Computed values

r2SCAN on HSE06 geometries predicts that the Zn_Ga-W_In complex in monoclinic Ga1 In1 O4 Zn1 [P2/m, No. 10] (Ga and Zn ordered in rows, charge 0, spin 1, on the In site with 6 O at a mean 2.19 Å, about Cs symmetry, nucleus: In with 6 O at 2.14 to 2.21 Å, 3.32 Å from the atom with the most spin, mean of 2 alike) (remark: sensitive to the k-mesh; the isotropic part lacks core polarization) has a ¹¹⁵In isotropic hyperfine constant of 353 MHz and an axial hyperfine parameter b for indium-115 (with A∥ = a + 2b) of 2.88 MHz.

LDA gives m-phase ZrO2 (P21/c) containing germanium at 3.12% and tin at 3.12% of all cations (stress-free, one quasi-random Zr30GeSnO64 cell) (remark: not checked against measurements) a shortest edge length of the pseudo-cubic unit cell of 5.079 angstrom, an intermediate pseudocubic lattice parameter of 5.153 angstrom and a longest edge of the pseudocubic cell of 5.259 angstrom.

r2SCAN+rVV10 gives the band of the rock of CH3 bonded to N (mixed with the antisymmetric N-C stretch of CH3 bonded to N; the lower in wavenumber of 2 such; 3 modes per cell) at the reacting site after the step SiMe3(NMe2) → SiMe3* + NMe2* on bare (-111) surface of monoclinic HfO2 (1.3 nm² cell) (remark: such values missed their lab check in r2SCAN+rVV10; the product may have lower forms) an intensity-weighted average harmonic wavenumber of 1122 cm-1 and a harmonic wavenumber after deuteration (H → D) of 986 cm-1.

DD-PBE0 on HSE06 geometries predicts that the Ca_Al-Ca_Al complex in wurtzite AlN [P6_3mc, No. 186] (charge -1, spin 1/2, about Cs symmetry, nucleus: Ca with 5 N at 2.17 to 2.81 Å, part of the defect, 2.27 Å from the atom with the most spin) (remark: the isotropic part lacks core polarization) has an a_iso for calcium-43 of -0.07 MHz and an anisotropic ⁴³Ca hyperfine constant b (A∥ = a + 2b) of -2.11 MHz.

r2SCAN predicts that cubic Be1 Cu1 [Pm-3m, No. 221] (in tension along [110], other stresses relaxed) has a tensile modulus at low strain of 219 GPa.

r2SCAN gives an In atom (with a share of the trapped electrons; neighbours O at 2.12, 2.19, 2.32 and 2.59 Å; nearest metal Ga at 2.76 Å; 2.91 Å from the defect) at interstitial H (charge -1; as a hydroxyl; nearest metals In at 2.6 Å, In at 2.7 Å, In at 2.7 Å, In at 2.8 Å and In at 2.9 Å) in amorphous In-Ga-Zn oxide (In:Ga:Zn = 2:3:1) (remark: such values missed their lab check, which had only other elements; a learned potential made the glass; it may ionize in a larger cell; metals trap two of the electrons, and in HSE06 such forms are almost never as stable as charge +1; includes a lasting rearrangement of the glass) a ¹¹⁵In NQCC (C_Q) of -392 MHz and an EFG asymmetry parameter η of 0.89.

HISS predicts that V_Al near the Si3N4/Al0.25Ga0.75N interface on the polar faces of Al0.25Ga0.75N (5.8 Å into the Al0.25Ga0.75N from interface 1, the metal face, (0001), of Al0.25Ga0.75N against Si3N4, at a site bonded to 4 N) (remark: one site in one model; a metastable level in HSE06; a broken-symmetry spin state; the same calculation in HSE06 missed its lab check) has an Et − Ev (+1/0), Al0.25Ga0.75N of 1.48 eV.

PBEsol gives polar orthorhombic ZrO2 with Ce substituting for 12.5% of the cations (clamped to the polar phase's (001) plane at -2% biaxial strain, in its own lowest orientation, one quasi-random Zr28Ce4O64 cell) (remark: not checked against measurements) a shortest edge length of the pseudo-cubic unit cell of 5.000 angstrom, an intermediate pseudocubic lattice parameter of 5.184 angstrom and a longest edge of the pseudocubic cell of 5.316 angstrom.

PW6B95-D3(BJ)//ωB97X-D3(BJ) gives the gas-phase oxygen transfer IrCp + N2O → IrOCp + N2 (remark: the same calculation in ωB97M-V missed its lab check on transition metals' reaction enthalpies; strong spin-orbit coupling is left out) a ΔrH(298 K) of -466.4 kJ mol⁻¹.

RPBE//rev-vdW-DF2 predicts that the reaction Rh(EtCp)(cod)* → Rh(cyclo[C(CHCH3)CHCHCHCH])(cod)* + H* on Rh(111) precovered with 5.7 NH per nm² (1.57 nm² cell, cod: 1,5-cyclooctadiene) (remark: any barrier to entering the layer is left out) has a saddle-point energy with respect to the gaseous reactant of 2.69 eV.

optB86b-vdW on r2SCAN geometries predicts that vacancy-mediated migration of K in hexagonal Al1 N1 Ti2 [P6_3/mmc, No. 194] (on Al's site, paired with a vacancy of Al) (remark: the same calculation in r2SCAN missed its lab check) has an activation energy of diffusion at a fixed vacancy concentration of 0.35 eV.

PBEsol on HSE06 geometries gives Mn_Hf in ordered Hf0.5Zr0.5O2 [Pc, No. 7] (polar orthorhombic phase, Hf and Zr in alternate (001) planes, charge +1, spin 2, about C1 symmetry, nucleus: Mn with 6 O at 1.87 to 1.99 Å, part of the defect and with the most spin) (remark: not checked against measurements; a state with opposed spins is lower; the ground state is unsure) an e²Qq/h (⁵⁵Mn) of -6.37 MHz.

transition-state theory on PBEsol with r2SCAN+rVV10's prefactor gives a single Rh adatom at a B step (with a triangular microfacet) of Au(111) (remark: the same calculation in r2SCAN+rVV10 missed its lab check on barriers; the adatom is metastable, as it's lower once it enters or rearranges the surface; functionals disagree on its spin) a step-edge diffusion hop rate per path along the lower side of the step at 25 °C of 160 s⁻¹, a step-edge diffusion hop rate per path along the lower side of the step at 100 °C of 18000 s⁻¹, a step-edge diffusion hop rate per path along the lower side of the step at 250 °C of 3.8e+06 s⁻¹ and a step-edge diffusion hop rate per path along the lower side of the step at 400 °C of 7.4e+07 s⁻¹.

LDA on r2SCAN+rVV10 geometries predicts that a free-standing (010) film of 6 cation layers cut from non-polar orthorhombic (Pbcn) ZrO2 (indexed on a 5.0 × 5.6 × 5.2 Å cell, with 1 H2O taken up on each face per 26 Å² cell) (remark: the same calculation in r2SCAN+rVV10 missed its lab check; the Pbcn crystal isn't quite a minimum; it may have no barrier to the lower form; only metastable) has a surface energy σ (mean of both faces, relative to the crystal and free H2O at 0 K) of 0.6 J m⁻².

PBEsol on r2SCAN+rVV10 geometries gives rs-CaO (16-f.u. supercell, 2 Ca replaced with Sr) (one quasi-random cell, stress-free, space group Fmmm, pseudocubic axes a ≤ b ≤ c) (remark: not checked against measurements) an average a-axis dynamical effective charge of oxygen of -2.37 e, a site-averaged b-axis Born effective charge of oxygen of -2.37 e and a mean oxygen Born dynamical charge along c of -2.37 e.

optB88-vdW//rev-vdW-DF2 gives CH2C(CH)CH2_ads → CH2C(C)CH2_ads + H_ads on aluminum-terminated Ni2Al3(10-11) (remark: not checked against measurements) a surface reaction energy ΔE, each adsorbate in its own cell of 0.14 eV.

PBEsol on r2SCAN geometries predicts that interstitial Cr (Cr_i) diffusion in cubic C1 Nb1 [Fm-3m, No. 225] (remark: not checked against measurements; the ideal crystal is unstable in this method) has an Em (3D) of 1.24 eV and a formation energy of the highest transition state for Cr migration, referenced to bulk Cr of 7.13 eV.

PBEsol ΔSCF on r2SCAN+rVV10 geometries predicts that a Ti atom (in Cl3Ti; bonded to 3 Cl, and to 3 Pd of the surface) of the adsorbed product of the step TiCl4 → TiCl3* + Cl* on adsorbate-free Pd(111) (coverage 0.95 per nm²) (remark: its lab check passed, but had no case like this; its calibration, in a metal, may not carry over; the product may have lower forms; less sure for a transition metal in a compound) has a Ti 2p3/2 core-level binding energy relative to EF (calibrated against one experimental peak) of 455.14 eV.

HSE06 on r2SCAN geometries predicts that an O atom (bonded to 1 Ga and 2 Zn at 1.82 to 1.96 Å) (the higher in coupling of 2 such) in a-GaZnO (Ga:Zn = 1:2) (defect-free, quenched sample 5) (remark: such values missed their lab check; a learned potential made the glass) has a nuclear quadrupole coupling constant C_Q of ¹⁷O of 5.19 MHz.

binary-encounter-Bethe (BEB) theory on G0W0 levels//ωB97X-D3(BJ) predicts that gaseous GaF3(thf) (name: trifluoro(tetrahydrofuran)gallium) (remark: not checked against measurements) has a total ionization cross section at an incident electron energy of 15 eV of 0.619 Å², a total ionization cross section at an incident electron energy of 20 eV of 3.69 Å², a total ionization cross section at an incident electron energy of 30 eV of 9.21 Å², a total ionization cross section at an incident electron energy of 50 eV of 14.8 Å², a total ionization cross section at an incident electron energy of 70 eV of 16.8 Å² and a total ionization cross section at an incident electron energy of 100 eV of 17.4 Å².

r2SCAN+rVV10//rev-vdW-DF2 gives Al(CH3) adsorbate on Al/Cu-terminated η2-CuAl(001) slab (axes b < c < a) (remark: the same calculation in rev-vdW-DF2 missed its lab check) a formation energy referenced to solid Al and gas-phase CH4 and H2 of 0.53 eV.

one-shot HSE06 on r2SCAN+rVV10 orbitals and geometries gives anatase TiO2 (101) (bulk I41/amd, free-standing slab, 6 cation layers) (2×1 cell, bare, doped with 1 Ce for Ti per 39 Å² cell, dopants in the middle layers) (remark: not checked against measurements) a solution energy (taking up fluorite CeO2 and giving off rutile TiO2) of 1.870 eV per Ce.

PBEsol ΔSCF on r2SCAN geometries predicts that La on Ca's site next to interstitial F in CaF2 [Fm-3m] (charge 0, atom: F with 1 La at 2.42 Å, 8 F at 2.46 to 2.57 Å and 5 Ca at 2.67 to 2.80 Å, part of the defect) (remark: such values missed their lab check, which had only other elements) has a F 1s core-level binding energy shift from the defect-free crystal of -1.26 eV.

ωB97X-D3(BJ) gives gaseous Ir(CH3C(O)O)F5 a total dipole moment of 8.10 D.

r2SCAN-D4//ωB97X-D3(BJ) gives the product complex of the gas-phase abstraction Ir(Me-amd)(CO)2 + OH → Ir(CH3NC(CH3)NCH2)(CO)2 + H2O (doublet; Me-amd: N,N'-dimethylacetamidinate) (remark: not checked against measurements) an enthalpy relative to the separated reactants at 298 K of -159.1 kJ mol⁻¹.

r2SCAN gives CdSe [F-43m] (in shear on (111) along [11-2], other stresses relaxed) a bond distance r_Cd–Se (bond with the largest elongation, shear strain 0%) of 2.654 angstrom, a bond distance r_Cd–Se (bond with the largest elongation, shear strain 1.4%) of 2.655 angstrom, a bond distance r_Cd–Se (bond with the largest elongation, shear strain 3.5%) of 2.657 angstrom, a bond distance r_Cd–Se (bond with the largest elongation, shear strain 7%) of 2.659 angstrom, a bond distance r_Cd–Se (bond with the largest elongation, shear strain 10.5%) of 2.662 angstrom and a bond distance r_Cd–Se (bond with the largest elongation, shear strain 14%) of 2.665 angstrom.

PBEsol on rescaled r2SCAN geometries predicts that the Mn_Ru-H_i pair in hexagonal Ru [P6_3/mmc, No. 194] (96-site supercell, 4.48 Å apart, sharing 1 host neighbour, H beside 6 Ru) (remark: not checked against measurements; the functionals find different magnetic states) has a binding energy (positive for attraction) of 0.024 eV.

DD-r2SCAN gives the S_Ge-B_Ge complex in alpha-Ge (in its lowest form at each charge) a (+1/0) donor level above the valence band of 0.33 eV, a pressure coefficient of ε(+1/0) − EV of -29 meV/GPa and a shift per unit pressure of the (+1/0) trap depth measured from the conduction band edge, EC − ET of 77 meV/GPa.

r2SCAN gives an O atom (bonded to 2 In and 2 Zn; 2.52 Å from the defect) at an O vacancy (charge +2; the missing O was bonded to 1 In and 4 Zn; nearest metals Zn at 2.0 Å, Zn at 2.1 Å, Zn at 2.3 Å, In at 2.4 Å and Zn at 3.0 Å) in a-InZnO (In:Zn = 1:3) (remark: not checked against measurements; a learned potential made the glass; includes a lasting rearrangement of the glass; without the cell's charged background, about 0.2 eV higher per unit of positive charge; with the core hole its sign may differ) a ΔEB(O 1s, initial state) with respect to the pristine-film O average of 0.22 eV and an initial-state chemical shift of the O 1s XPS binding energy from the same atom's defect-free value of 0.41 eV.

PBEsol on HSE06 geometries gives vanadium on the Ge site in rutile GeO2 (charge 0, spin 1/2, about D2h symmetry, nucleus: Ge with 6 O at 1.87 to 1.91 Å, 3.44 Å from the atom with the most spin, mean of 4 alike) (remark: the isotropic part lacks core polarization) an isotropic component of the germanium-73 hyperfine tensor of -0.64 MHz and an anisotropic ⁷³Ge hyperfine coupling constant b (A∥ = a + 2b) of -0.06 MHz.

RPBE-D3//r2SCAN+rVV10 gives RuO4 adsorbed on a free monolayer of h-BN (coverage 0.74 per nm², intact) (remark: not checked against measurements) a ΔE_ads (negative means binding) of -0.37 eV.

r2SCAN on HSE06 geometries predicts that B on Ga's site next to Ga on As's site in zinc-blende GaAs [F-43m] (charge +1, spin 1/2, about Cs symmetry, nucleus: As with 4 Ga at 2.45 to 2.48 Å, 3.79 Å from the atom with the most spin, mean of 2 alike) (remark: probably depends on the cell's size) has a ⁷⁵As nuclear quadrupole coupling constant of 30.5 MHz and a spin density integrated over the atom's Voronoi cell of 0.032 electrons.